With MS-B86bl, we obtain for Pd7In intermetallic (I4/mmm) (-1.5% uniaxial strain along [001]) an electronic DOS in a window of about ±0.2 eV centered on the Fermi energy of 1.252 states/eV per atom.